Al1 Cs1 H1 (R-3m) was studied in r²SCAN+rVV10, where its calculated least direct gap equals 0.18 eV.

Within HSE06, Ag1 Pa2 Rb2 Se6 (C2/m) is found to have a calculated least direct gap of 1.11 eV.